First-principles data

KNb0.75Sb0.25O3/NaTa0.25Nb0.75O3 on BaTiO3(001) was studied in a dielectric-dependent hybrid + spin-orbit coupling, where its band offset VBM(KNb0.75Sb0.25O3) − VBM(NaTa0.25Nb0.75O3) equals -0.194 eV, its calculated energy gap of KNb0.75Sb0.25O3 equals 3.18 eV and its calculated energy gap of NaTa0.25Nb0.75O3 equals 3.21 eV.
Within a dielectric-dependent hybrid + spin-orbit coupling, the Ba0.5Pb0.5SnO3/yttrium indium oxide heterojunction on a (001) YInO3 substrate is found to have a band offset VBM(Ba0.5Pb0.5SnO3) − VBM(YInO3) of -0.0476 eV, a calculated energy gap of Ba0.5Pb0.5SnO3 of 3.14 eV and a calculated energy gap of YInO3 of 4.80 eV.